DFT results

With r2SCAN+rVV10, we obtain for substitutional Ga on the Sn site adjacent to a S vacancy in freestanding single-layer 1T-SnS2 a most stable charge with Fermi level in mid gap of 1 e.